| Formula | Symmetry | Case | Theory | Remark | Result |
|---|---|---|---|---|---|
| CH3CH2OH* → CH3CH2O* + H* on ethylbenzene-precovered Mo(110) (1.7 molecules/nm²) | - | 1.75 nm² cell, PhEt: ethylbenzene | r2SCAN+rVV10//rev-vdW-DF2 | the same calculation in rev-vdW-DF2 missed its lab check on clean surfaces' barriers; the search may have missed a lower arrangement of the layer; the clean surface's cell may differ in width | coverage-induced shift of the transition-state energy from its clean-surface value, both relative to the gas phase 0.14 eV |
| shorted MIM capacitor with a wurtzite Al0.67Sc0.33N(0001) dielectric and Mo(110) electrodes | - | 8 cation planes thick, ordered alloy with zigzag chains of the rarer cation, bcc Mo strained to fit the film, single domain, with Ga in place of all the outermost cations at its top interface, polarized away from the top interface | PBEsol on r2SCAN+rVV10 geometries | not checked against measurements; an interface reacted | shift in the top-electrode electron injection barrier, referenced to the stoichiometric interface -0.38 eV |
| clean TiN(100) | - | surface N atom (bonded to 5 Ti, and to Ta of the adsorbate; level with the adsorbate-free surface's top heavy atom) beside the adsorbed product of the step TaCl5 → TaCl4* + Cl*, adsorbed at an areal density of 0.86/nm² | r2SCAN ΔSCF on r2SCAN+rVV10 geometries | its lab check passed, but had no case like this; the product may have lower forms | N 1s BE (vs. E_F, one-point calibration to experiment) 398.08 eV; N 1s binding energy shift relative to the substrate peak 0.86 eV; N 1s core-level shift excluding final-state screening, relative to the same line of the substrate 0.78 eV; final-state contribution to the N 1s core-level shift relative to the substrate peak 0.08 eV |
| monoclinic O2Zr | No. 14 | Zn substituting for Zr, total magnetic moment 1 μB for q = -1 and 0 μB for q = -2 | HISS | one charge is never the lowest (negative U); such values missed their lab check | reorganization energy in charge state -1, from the optimized geometry of charge state -2 1.36 eV; S (q = -1, from the q = -2 geometry) 40; ħω_eff, charge state q = -1, along the -1/-2 configuration coordinate 29 meV; reorganization energy in charge state -2, from the optimized geometry of charge state -1 1.61 eV; S (q = -2, from the q = -1 geometry) 45; ħω_eff, charge state q = -2, along the -1/-2 configuration coordinate 32 meV |
| amorphous indium zinc oxide with an atomic In:Zn ratio of 1:1 | - | In atom (bonded to 6 O; 3.49 Å from the defect) at an O vacancy holding one H (charge +1; as H on metal; the missing O was bonded to 1 In and 3 Zn; nearest metals In at 1.8 Å, Zn at 2.1 Å, Zn at 2.3 Å, Zn at 3.1 Å and Zn at 3.3 Å) | DFT (r2SCAN) | such values missed their lab check, which had only other elements; a learned potential made the glass; includes a lasting rearrangement of the glass | QCC C_Q for In-115 162 MHz; asymmetry η_Q of the quadrupole coupling tensor 0.22 |
| polar orthorhombic HfO2 | No. 29 | defect pair of H in an interstitial position and Y substituting for Hf, charge +1, spin 1/2, about C1 symmetry, nucleus: Hf with 7 O at 2.09 to 2.25 Å, 2.1 Å from the atom with the most spin | PBEsol on HSE06 geometries | the electron may be partly the host's own | Voronoi spin population of the atom -0.008 electrons |
| Si-I | - | defect pair of Fe in an interstitial position and substitutional Au, charge +1, spin 1, about Cs symmetry, nucleus: Si with 3 Si at 2.36 to 2.38 Å, 1 Au at 2.49 Å and 1 Fe at 2.57 Å, 2.57 Å from the atom with the most spin, mean of 2 alike | hybrid DFT (HSE06) | may be spin-contaminated; the isotropic part lacks core polarization | ²⁹Si isotropic hyperfine coupling constant 15.2 MHz; anisotropic HF interaction constant b for ²⁹Si (defined by A∥ = a + 2b) 6.75 MHz |
| the reaction CH3CH(CH2)N* → CH3CH(CH)N* + H* on Co/Si-terminated CoSi2(110) | - | - | harmonic transition-state theory on optB88-vdW//rev-vdW-DF2 | the same calculation in rev-vdW-DF2 missed its lab check on barriers | 200 °C forward rate constant, log10(k/s⁻¹) 9.2; 300 °C forward rate constant, log10(k/s⁻¹) 9.9; 400 °C forward rate constant, log10(k/s⁻¹) 10.4; log10 of the reverse rate constant in s⁻¹ at 300 °C, per site at unit coverages 9.3 |
| β-phase Ga2O3 (C2/m) at a doping level of 3.2×10²¹ cm⁻³ (P substituting for 8.33% of the Ga atoms) | - | charge-neutral periodic doping, site bonded to 4 oxygen atoms, cell fixed to the undoped r2SCAN lattice, dopant site symmetry m, no spin-orbit interaction | LAK on r2SCAN geometries | not checked against measurements; another form is close in energy, and other methods may prefer it | ΔE_VBM (doped minus undoped, host cores aligned) -0.072 eV; unfolded weight at the valence band edge E_v 74 %; atom-projected weight of P at the valence band edge E_V 0.2 % |
| HfO4Zr | No. 7 | defect pair of W substituting for Hf and Mg substituting for Hf, polar orthorhombic phase, Hf and Zr in alternate (001) planes, charge -1, spin 1/2, about C1 symmetry, nucleus: O with 1 W at 2.06 Å, 2 Zr at 2.17 to 2.30 Å and 1 Hf at 2.29 Å, 2.06 Å from the atom with the most spin | PBEsol on HSE06 geometries | - | isotropic hyperfine parameter a for ¹⁷O 1.27 MHz; ¹⁷O anisotropic HFCC A_aniso (A∥ = A_iso + 2A_aniso) -4.63 MHz; C_Q(¹⁷O) -1.89 MHz; Voronoi spin population of the atom 0.042 electrons |
| aqueous HF/H3O⁺ cleavage of the Ge-F bond in Ge(OH)3-F | - | associative mechanism, not the lowest pathway located, 3 additional explicit waters, preformed etchant complex at 1 mol/L | PBE0-D3(BJ)/SMD//B3LYP-D4 | this method missed its lab check | effective activation Gibbs energy at 25 °C (maximum rise above the lowest preceding minimum, reactants included) 43.4 kJ/mol |
| solid Re(C10H15)(CO)3 (C10H15 has SMILES CC1=C(C)CC(C)=C(C)[CH-]1) | - | hypothetical P21/c molecular crystal with 4 formula units in the primitive cell, packing taken from the Mn analog | r2SCAN+rVV10//rev-vdW-DF2 | the same calculation in rev-vdW-DF2 missed its lab check on differences between like compounds | static energy of sublimation ΔE_sub, phonons and molecular vibrations excluded 105.8 kJ/mol; molar sublimation enthalpy Δ_subH_m(298 K) 101.0 kJ/mol |
| amorphous indium gallium zinc oxide with an atomic ratio of In:Ga:Zn = 2:3:1 | - | Ga atom (bonded to 4 O; 2.87 Å from the defect) at an O vacancy with one H 2.6 Å away (charge -1; as H on metal; the missing O was bonded to 3 In; the metals nearest to the vacant site are In at 1.5 Å, In at 2.0 Å, In at 2.3 Å, Ga at 3.1 Å and Zn at 3.2 Å) | DFT (r2SCAN) | such values missed their lab check; a learned potential made the glass; metals trap two of the electrons, and in HSE06 such forms are almost never as stable as charge +1 | gallium-71 quadrupolar coupling C_Q -15.4 MHz; asymmetry η_Q of the quadrupole coupling tensor 0.43 |
| bare (0001) surface of hexagonal La2O3 | - | etch step COF2(g) → COF (on 1 La and 1 O) + F (on 3 La), with the surface's La-O formed (COF2 breaking its C-F bond), cell area 1.20 nm² | r2SCAN+rVV10 | - | calculated E_g of the thin slab before reaction, surface states included 4.46 eV; calculated E_g of the thin slab with adsorbed products, surface states included 4.26 eV |
| aqueous cleavage of the Si-O bond of Si(OH)2F-OH by F⁻ with NH4⁺ | - | 3 additional explicit water molecules, 1 M preassociated etchant, associative pathway | ωB97M-V/C-PCM//B3LYP-D4 | this method missed its lab check | free energy of the pre-reaction complex with respect to the isolated reactants at 25 °C -1.4 kJ/mol; G_rel of the 1st TS (forming Si–F bond, 25 °C, zero at separated reactants) 21.0 kJ/mol; Gibbs free energy of the first intermediate (adduct) relative to the separated reactants at 25 °C -5.2 kJ/mol; ΔG(TS3, Si–O cleavage + H transfer) vs. separated reactants at 25 °C 40.9 kJ/mol; free energy of the product complex with respect to the isolated reactants at 25 °C 9.8 kJ/mol |
| Al3Ni2 | No. 164 | free-standing (11-20) slab, 0.8 nm thick,, 4-layer slab at 300 K, current in the [1-100] direction | DFT (r2SCAN) | not checked against measurements | ballistic conductance per unit width for a Fermi level shift of -0.2 eV 7.21 G₀/nm; ballistic conductance per unit width for a Fermi level shift of -0.1 eV 6.72 G₀/nm; ballistic conductance per unit width for a Fermi level shift of +0.1 eV 7.53 G₀/nm; ballistic conductance per unit width for a Fermi level shift of +0.2 eV 7.46 G₀/nm |